DFT results

formula	system	method	remark	charge state stable throughout the band gap of amorphous InGaZn₄O₇ [e]
indium substituting for aluminum near the interface of amorphous Al₂O₃ on amorphous InGaZn₄O₇	at a depth of 0.3 Å in amorphous Al₂O₃ from interface 2, 4-fold coordinated by O	DFT-r2SCAN	one site in one model; shallow levels aren't counted	0.00